* rhombohedral GeSb2Se4 (R3m): r2SCAN+D4 K0 33 GPa
* cubic CoZn4 (P2_13): r2SCAN+rVV10 formation enthalpy 0.00 eV per atom
* Ba4Te3 (I-43d): r2SCAN meta-GGA formation enthalpy -1.71 eV per atom
* argyrodite-type Cu7PS6 (P2_13): r2SCAN meta-GGA electron effective mass m* 0.71 m₀
* trigonal SrInGeH(01-11) surface (P3m1): r2SCAN meta-GGA (remark: may be polar) specific surface energy 0.82 J/m2
* orthorhombic CuPSe (Pnma): r2SCAN meta-GGA average volume per atom 19.3 Å³/atom
* PbGaO(BO3) (Pnma), (101) surface: the study of adsorption in HSE06+D4 (starting from r2SCAN's structures) ΔE_H* (HSE06+D4) 0.214 eV
* cubic Zr3SnN(111) surface (Pm-3m): r2SCAN meta-GGA specific surface energy 1.32 J/m2
* Cs2KBi2Br9 (P-3m1): r2SCAN+rVV10 density 4.58 g cm⁻³, E_hull (compound itself excluded from the hull) 28 meV per atom, cohesive energy (E_coh) 2.87 eV per atom
* Nb3Ni2Si (Fd-3m): DFT (PBEsol) formation enthalpy -0.45 eV per atom
* orthorhombic HfTi2P (Cmcm): r2SCAN meta-GGA density 7.66 g cm⁻³, E_hull (compound itself excluded from the hull) -23 meV per atom, cohesive energy (E_coh) 5.72 eV per atom, DOS(EF) 0.71 per eV per atom
* orthorhombic ZrMnSi2(100) surface (Immm): r2SCAN meta-GGA specific surface energy 1.82 J/m2
* triclinic ordered Cd0.125Zn1.875NbN3 (P1): r2SCANh calculated band gap with SOC 3.04 eV, density 5.93 g cm⁻³, E_hull (compound itself excluded from the hull) 11 meV per atom
* cubic Cs3BiSe3 (P2_13): r2SCAN meta-GGA net magnetic moment μ 0.00 μ_B/atom
* rhombohedral Sc6IrO12 (R-3): r2SCAN+rVV10 largest site-resolved magnetic moment 1.18 Bohr magnetons, magnetization 0.00 T, energy of the lowest non-ferromagnetic order relative to the ferromagnetic state -5 meV per magnetic atom
* orthorhombic La3PtSi3 (Imm2): r2SCAN+rVV10 formation enthalpy -0.97 eV per atom